Simulation summary

Q: What does MVS give for niobium-site arsenic ($\mathrm{As_{Nb}}$) in beta-diniobium carbide (site fraction 1/18)?
A: The near-Fermi-level density of states (DOS, window half-width ≈ 0.4 eV) is 0.424 states/eV per atom.

Task: estimate the HSE06 result for copper-site silver ($\mathrm{Ag_{Cu}}$) in tetragonal WPd$_3$Cu$_2$ (No. 123) (site fraction 1/8).
Answer: near-Fermi-level density of states (DOS, window half-width ≈ 0.4 eV) 0.427 states/eV per atom

Q: What does SCAN+rVV10 give for trigonal Sr$_3$HfFeRuO$_9$ (No. 156)?
A: The near-Fermi-level density of states (DOS, window half-width ≈ 0.4 eV) is 0.194 states/eV per atom, the electron spin polarization in an energy window around E$_F$ is 14.85 % and the largest atomic spin magnetic moment is 3.918 μB.

Q: What does r2SCAN give for cubic ScHfIrCo (No. 216)?
A: The near-Fermi-level density of states (DOS, window half-width ≈ 0.4 eV) is 0.329 states/eV per atom, the electron spin polarization in an energy window around E$_F$ is 60.08 % and the largest atomic spin magnetic moment is 1.440 μB.

Q: What does optB88-vdW give for Hf3Pd4Ge2Si2 (C2/m)?
A: The near-Fermi-level density of states (DOS, window half-width ≈ 0.4 eV) is 0.336 states/eV per atom.

Q: What does HSE06 give for palladium-site arsenic ($\mathrm{As_{Pd}}$) in cubic palladium diselenide (site fraction 1/8)?
A: The near-Fermi-level density of states (DOS, window half-width ≈ 0.4 eV) is 0.423 states/eV per atom.

Task: estimate the PBEsol result for antimony-site arsenic ($\mathrm{As_{Sb}}$) (3-fold site) in kagome potassium vanadium antimonide (site fraction 1/15).
Answer: near-Fermi-level density of states (DOS, window half-width ≈ 0.4 eV) 0.591 states/eV per atom

Q: What does r2SCAN give for trigonal Ti$_3$TaIn$_2$C$_2$ (No. 156)?
A: The near-Fermi-level density of states (DOS, window half-width ≈ 0.4 eV) is 0.352 states/eV per atom.

Task: estimate the r2SCAN+D3(BJ) result for ikunolite (Bi$_4$S$_3$) (No. 166).
Answer: near-Fermi-level density of states (DOS, window half-width ≈ 0.4 eV) 0.172 states/eV per atom

Task: estimate the r2SCAN+D3(BJ) result for a neutral H interstitial in Cu7BiO12 (Im-3) (40-atom cell).
Answer: near-Fermi-level density of states (DOS, window half-width ≈ 0.4 eV) 0.349 states/eV per atom

Task: estimate the LDA result for a neutral magnesium-on-rhodium antisite defect ($\mathrm{Mg_{Rh}}$) in hexagonal Mg$_2$RhAl$_3$ (No. 194) (36-atom supercell).
Answer: near-Fermi-level density of states (DOS, window half-width ≈ 0.4 eV) 0.358 states/eV per atom

Q: What does r2SCAN+D3(BJ) give for AuCuSn2 (P1)?
A: The near-Fermi-level density of states (DOS, window half-width ≈ 0.4 eV) is 0.355 states/eV per atom.

Task: estimate the HSE06 result for a neutral platinum monovacancy ($\mathrm{V_{Pt}}$) in tetragonal TiPtNiZn (No. 119) (32-atom supercell) (remark: doubtful: the average over energy may be far from the value at the Fermi level itself, and can even change the other way).
Answer: near-Fermi-level density of states (DOS, window half-width ≈ 0.4 eV) 0.295 states/eV per atom

Q: What does r2SCAN give for a neutral magnesium-on-indium antisite defect ($\mathrm{Mg_{In}}$) in trigonal Mg$_3$RhPt$_2$In$_3$ (No. 157) (54-atom supercell)?
A: The near-Fermi-level density of states (DOS, window half-width ≈ 0.4 eV) is 0.404 states/eV per atom.

Task: estimate the r2SCAN result for Co3Al2Si (P4/mmm).
Answer: near-Fermi-level density of states (DOS, window half-width ≈ 0.4 eV) 0.307 states/eV per atom, electron spin polarization in an energy window around E$_F$ 52.54 % and largest atomic spin magnetic moment 0.700 μB

Q: What does r2SCAN give for rhombohedral Li$_2$BaMg$_2$Si$_2$ (No. 166)?
A: The near-Fermi-level density of states (DOS, window half-width ≈ 0.4 eV) is 0.111 states/eV per atom.

Task: estimate the PBEsol result for a neutral carbon monovacancy ($\mathrm{V_{C}}$) (next to 3 Hf and 3 Nb) in trigonal ordered HfTa$_{0.5}$Nb$_{1.5}$C$_3$ (No. 164) (48-atom supercell).
Answer: near-Fermi-level density of states (DOS, window half-width ≈ 0.4 eV) 0.317 states/eV per atom

Task: estimate the HSE06+D3(BJ) result for titanium-site scandium ($\mathrm{Sc_{Ti}}$) (site 2 of 2) in trigonal ordered Hf$_{0.5}$Ti$_{0.5}$S$_{0.25}$Se$_{1.75}$ (No. 156) (dopant: Sc, 25%) (remark: doubtful: the average over energy may be far from the value at the Fermi level itself, and can even change the other way).
Answer: near-Fermi-level density of states (DOS, window half-width ≈ 0.4 eV) 0.114 states/eV per atom

Task: estimate the HSE06 result for a neutral niobium-on-molybdenum antisite defect ($\mathrm{Nb_{Mo}}$) in monoclinic Nb$_4$MoSi$_3$ (No. 15) (32-atom supercell).
Answer: near-Fermi-level density of states (DOS, window half-width ≈ 0.4 eV) 0.446 states/eV per atom

Q: What does rVV10 give for monoclinic RuSe$_2$ (ruthenium diselenide) (No. 12)?
A: The near-Fermi-level density of states (DOS, window half-width ≈ 0.4 eV) is 0.462 states/eV per atom.

Q: What does OFR2 give for monoclinic ordered ScTe$_{2.5}$S$_{0.5}$ (No. 8) (remark: doubtful)?
A: The near-Fermi-level density of states (DOS, window half-width ≈ 0.4 eV) is 0.273 states/eV per atom.

Task: estimate the HSE06 result for tellurium-site chlorine ($\mathrm{Cl_{Te}}$) in a sheet of Sc$_2$PTe$_2$ (dopant: Cl, 12.5%).
Answer: near-Fermi-level density of states (DOS, window half-width ≈ 0.4 eV) 0.321 states/eV per atom

Task: estimate the HISS result for the neutral nitrogen interstitial ($\mathrm{N_{i}}$) in tetragonal ordered HfTa$_{0.5}$Nb$_{0.5}$C$_2$ (No. 139) (32-atom supercell).
Answer: near-Fermi-level density of states (DOS, window half-width ≈ 0.4 eV) 0.207 states/eV per atom

Task: estimate the r2SCAN result for titanium-site hafnium ($\mathrm{Hf_{Ti}}$) (4-fold site) in tetragonal BaTi$_4$O$_6$ (No. 123) (site fraction 1/12).
Answer: near-Fermi-level density of states (DOS, window half-width ≈ 0.4 eV) 0.396 states/eV per atom